Computed values

| Compound | Symmetry | Theory | Enthalpy of formation [eV per atom] |
|---|---|---|---|
| cubic strontium cadmium oxide SrCd3O4 | Pm-3m, No. 221 | PBEsol | -1.5 |
| orthorhombic BrCs2I3Pb | Immm, No. 71 | PET-MAD-S 1.6 (machine-learned potential) | -1.6 |